Task: estimate the r²SCAN result for Al4GeC2 (R-3m).
Answer: mean atomic volume 15.3 Å^3/atom

Task: estimate the r²SCAN result for TiCo3B2 (R-3m).
Answer: mean atomic volume 9.4 Å^3/atom